Q: What does r2SCAN+rVV10 give for tetragonal MnCu2Ga (space group P4/mmm, No. 123) (remark: not the ground state; doubtful: it includes the strain energy of another functional's geometry)?
A: The E_form is -0.11 eV atom⁻¹.